Task: estimate the r²SCAN+rVV10 result for rhombohedral BiNbLi₂O₆ (R3, #146) (remark: doubtful: the cell and its end members may not have kept one structure).
Answer: mixing enthalpy with respect to R3̄ LiNbO₃ and R3̄ LiBiO₃ 48.06 meV atom⁻¹